{"compound": "Ge1 S2 Se2 Sn1", "space_group": "Pm", "system": "two-dimensional crystal, 1 ML", "method": "r2SCAN+rVV10", "theoretical band gap [eV]": 0.62}